We ran DFT (r2SCAN) on orthorhombic BiMnO3(100) surface (5.6 Å film) and found that its largest spin moment on one atom is 3.330 μB.
We ran DFT (r2SCAN) on Cr2FeAl(110) surface (space group F-43m) (4.0 Å film) (remark: doubtful) and found that its magnetic moment is 0.71 μB/atom.